Calculated properties

Q: What does DFT (r2SCAN) give for D022 Al3Ti (P = 9 GPa)?
A: The mean atomic volume is 14.6 Å^3/atom.

Task: estimate the DFT-PBE result for GaN2Y [P-4m2, No. 115].
Answer: mean atomic volume 15.1 Å^3/atom